DFT results

Within optB88-vdW//rev-vdW-DF2, the reaction HCl* + O* → OH* + Cl* on Ru(0001) precovered with 9.8 O per nm² (1.02 nm² cell) (remark: the same calculation in rev-vdW-DF2 missed its lab check on clean surfaces' barriers; the clean surface's value is doubtful) is found to have a difference in gas-referenced transition-state energy between the covered and clean surfaces (covered − clean) of 0.86 eV.
the elementary step NH3(ad) → NH2(ad) + H(ad) on acac-modified Rh(211) (ligand density 1.7 nm⁻²) (1.78 nm² cell, acac: acetylacetonate) was studied in rev-vdW-DF2 (remark: this method missed its lab check on clean surfaces' barriers; the clean surface's cell may differ in width), where its difference in gas-referenced transition-state energy between the covered and clean surfaces (covered − clean) equals 0.09 eV.
Within optB88-vdW//rev-vdW-DF2, H–I bond scission in adsorbed HI to give adatoms on bromine-precovered Mo(110) (6.2 Br atoms/nm²) (simulation cell of 1.12 nm² in the surface plane) (remark: the same calculation in rev-vdW-DF2 missed its lab check on clean surfaces' barriers; the saddle is mainly another motion than the bond's breaking; the clean surface's value is doubtful) is found to have a difference in gas-referenced transition-state energy between the covered and clean surfaces (covered − clean) of 0.33 eV.